MgSc2O in P6_3/mmc / r2SCAN meta-GGA / E_form: -1.6 eV atom⁻¹
GaGe2Sb in I-42d, N interstitial defect / r2SCAN+rVV10 (remark: with the framework broken) / binding energy Eb of one inserted N atom: -1.73 eV
Zn(NH3)CO3 in Pna2_1 / r2SCAN+rVV10 / G-modulus: 10 GPa / tensile modulus: 27 GPa
SnI4 in P2_1/c / r2SCAN meta-GGA / ion-clamped dielectric constant (r²SCAN): 4.26
Sr2Li3Ge5 in Ibam / r2SCAN meta-GGA / magnetic moment per atom: 0.0 Bohr magnetons per atom
BeGeP2 in I-42d / r2SCAN meta-GGA / E_form: -0.3 eV atom⁻¹
(0 1 0) Sc5Ge4 surface in Pnma / r2SCAN meta-GGA / surface energy per unit area: 1.2 J m-2
SnGe4O10 in P-1 / HSE06 hybrid DFT / magnetic moment per atom: 0.0 Bohr magnetons per atom